Calculated properties

DFT (r2SCAN) predicts that CuZnAl [F-43m] has a formation energy of -0.05 eV/atom.